DFT results

When monoclinic La$_4$RhSn$_4$ (C2/m) is calculated with DFT-r2SCAN, the magnetization M is 0.0 μB/atom.